Calculated properties

Q: What does PBE give for tungsten nickel carbide (WNi3C) in Pm-3m?
A: The average volume per atom is 11 Å³ per atom.

Task: estimate the r2SCAN result for NaLi2LaBi2 intermetallic in P-3m1.
Answer: ρ 6.31 g/cm3 and cohesive energy Ec 2.99 eV atom⁻¹

Q: What does PBE give for Sr2InAl3 in P63/mmc?
A: The ΔHf is -0.3 eV atom⁻¹.

Q: What does r²SCAN+rVV10 give for CdZnCl4 in C2/m?
A: The ΔHf is -1.4 eV atom⁻¹.

Task: estimate the r2SCAN result for Y4Th2HfO12 in P-1.
Answer: magnetization M 0.0 μ_B/atom

Q: What does r2SCAN give for titanium vanadium iron carbide (Ti2VFe3C) in I4_1/amd?
A: The magnetization M is 0.7 μ_B/atom.

Task: estimate the r2SCAN result for CaVO2(SO3) in P-1.
Answer: average volume per atom 12 Å³ per atom

Task: estimate the r2SCAN result for lithium scandate (LiScO2) in I4_1/amd.
Answer: bulk modulus 131 GPa

Task: estimate the r2SCAN result for TiV2B2C in Pmmn.
Answer: ΔHf -0.9 eV atom⁻¹

Task: estimate the PBE result for magnesium manganese chromium selenide (MgMn2CrSe4) in I222.
Answer: magnetization M 0.0 μ_B/atom

Q: What does HSE06 give for thallium yttrium chloride (TlY2Cl7) in Cmmm?
A: The average volume per atom is 30 Å³ per atom.

Q: What does r2SCAN give for KSi2BO6 in R3?
A: The clamped-ion permittivity ε∞ computed with the r2SCAN functional is 2.40.

Task: estimate the HSE06 result for AgAuS in Fddd.
Answer: theoretical band gap 0.8 eV

Q: What does r2SCAN give for K3AuSn4 intermetallic in Pmmn?
A: The ρ is 4.50 g/cm3, the energy above the convex hull of competing phases is -42 meV per atom and the cohesive energy Ec is 2.76 eV atom⁻¹.

Task: estimate the HSE06 result for Hg3AsS4Cl in P6_3mc.
Answer: theoretical min. direct gap 2.73 eV

Task: estimate the r2SCAN result for iron tantalum sulfide (FeTa3S6) in P6_322 (remark: the magnetic order is undecided).
Answer: largest atom-resolved magnetic moment 3.20 μB, magnetisation μ0M 0.23 T, modulus of the electron spin polarization P(EF) 12 % and energy advantage of parallel spin alignment over the best alternative arrangement 0.0 meV per magnetic atom